{"formula": "InGaZnO₄ in the amorphous phase", "case": "O atom (bonded to 3 Ga; 3.66 Å from the defect) at an O vacancy holding one H (charge +1; as H on metal; the missing O was bonded to 1 In, 2 Ga and 1 Zn; nearest metals Ga at 1.8 Å, Zn at 2.1 Å, In at 2.3 Å, Ga at 2.3 Å and Ga at 3.4 Å)", "xc": "HSE06 on r2SCAN geometries", "remark": "such values missed their lab check; a learned potential made the glass", "¹⁷O QCC (C_Q) [MHz]": 5.16}